Computed values

orthorhombic Ag<sub>2</sub>SbAsS<sub>4</sub> (Imma) / HSE06 hybrid DFT / calculated least direct gap 1.30 eV / calculated band gap with spin-orbit coupling 0.30 eV / calculated least direct gap with spin-orbit coupling 1.28 eV
SrRuIrGa2 (I-4m2) / r2SCAN meta-GGA / mean Bader basin volume (Sr) 17.9 Å³ / mean Bader basin volume (Ru) 20.7 Å³ / mean Bader basin volume (Ir) 23.9 Å³ / mean Bader basin volume (Ga) 16.8 Å³
TeO2 (Pnma) / r2SCAN with spin–orbit coupling / valence spin splitting 0.00 meV / valence spin splitting coefficient α 0.00 eV Å / conduction spin splitting 0.00 meV / conduction spin splitting coefficient α 0.00 eV Å
trigonal CsMgSbCl<sub>6</sub> (P312) / r2SCAN+rVV10 / mean electron mass 2.10 m_e
LaRh6Sn3Si (P-6m2) / r2SCAN meta-GGA / unscreened plasma energy of free electrons 3.05 eV / lowest plasmon 15.62 eV / sunlight absorbed by an opaque piece 44 % / daylight through a 10 nm film 22 % / width of hyperbolic range 0.00 eV / mean interband ε2 from 800 to 2500 nm 35
ZrCu4Au (F-43m) / r2SCAN meta-GGA / shear modulus 74.3 GPa / Young's modulus 194 GPa / Poisson ratio 0.31 / density 10.9 g/cm³ / hydrostatic bulk modulus 167 GPa / universal anisotropy index 0.04
Ba2SrGa2As4 (C2/m) / r2SCAN+rVV10 shifted to the HSE06 gap / refractive index at 589 nm (at 8° from c) 3.54 / refractive index at 589 nm (along b) 3.69 / refractive index at 589 nm (nearly perpendicular to the bc plane) 3.85
tetragonal Tl<sub>2</sub>MgGeSe<sub>4</sub> (I-42m) / r2SCAN+rVV10 / hole mass (in the ab plane) 0.39 m_e / hole mass (along c) 5.0 m_e